When Ta3Ga2N in P4132 is calculated with HSE03, the density of states N(E) averaged over approximately E_F ± 0.4 eV is 0.340 states/eV per atom.